K6AgAuO2 (space group P-6m2) by PBEsol → elastic constant C11 15.63 GPa, elastic constant C12 5.37 GPa, elastic constant C13 1.51 GPa, elastic constant C33 34.46 GPa, elastic constant C44 -1.43 GPa
LaSc2O4I (space group P4/mmm) by HSE06 (remark: doubtful: the cell is unstable against strain in DFT) → elastic constant C11 201.8 GPa, elastic constant C12 70.74 GPa, elastic constant C13 18.89 GPa, elastic constant C33 89.06 GPa, elastic constant C44 -12.68 GPa
LiKO (space group R3m) by PBEsol → elastic constant C11 82.91 GPa, elastic constant C12 22.56 GPa, elastic constant C13 15.31 GPa, elastic constant C33 89.32 GPa, elastic constant C44 0.42 GPa
Pd2HfGe2 (space group I4/mmm) by PET-OMat-S (machine-learned potential) (remark: doubtful: the cell is unstable against strain in DFT) → elastic constant C11 113.2 GPa, elastic constant C12 172.9 GPa, elastic constant C13 125.7 GPa, elastic constant C33 203.5 GPa, elastic constant C44 17.47 GPa
CuMnSb (space group P4/nmm) by PBEsol (remark: doubtful: the cell is unstable against strain in DFT) → elastic constant C11 83.55 GPa, elastic constant C12 131.2 GPa, elastic constant C13 101.7 GPa, elastic constant C33 172.1 GPa, elastic constant C44 53.13 GPa
Pb2SnGeAs4 (space group I-4) by PET-MAD-S 1.6 (machine-learned potential) (remark: doubtful: the cell is unstable against strain in DFT) → elastic constant C11 84.94 GPa, elastic constant C12 52.43 GPa, elastic constant C13 33.51 GPa, elastic constant C33 24.77 GPa, elastic constant C44 12.24 GPa
WTaSi2C4 (space group P3m1) by SevenNet-0 (machine-learned potential) → elastic constant C11 256.1 GPa, elastic constant C12 138.5 GPa, elastic constant C13 195.1 GPa, elastic constant C33 323.7 GPa, elastic constant C44 -69.50 GPa
Zr3N2 (space group R3m) by PET-MAD-S 1.6 (machine-learned potential) (remark: doubtful: the cell is unstable against strain in DFT) → elastic constant C11 256.4 GPa, elastic constant C12 49.64 GPa, elastic constant C13 66.28 GPa, elastic constant C33 272.0 GPa, elastic constant C44 -29.22 GPa